r2SCAN+rVV10 gives the reaction O-AsCl2* + H2O → O-AsCl(OH)* + HCl (co-reactant's ligand exchange; following O-H* + AsCl3 → O-AsCl2* + HCl; the grafted As is bonded to one O of the surface) on α-cristobalite SiO2(101) with 4.9 single silanols per nm² (1.63 nm² cell) (remark: charges from the smooth valence density) a net Bader charge of the reacting As at the TS of 1.71 e, a net Bader charge of the reacting Cl at the TS of -0.71 e, a net Bader charge of the reacting O at the TS of -1.26 e and a net Bader charge of the reacting H at the TS of 0.66 e.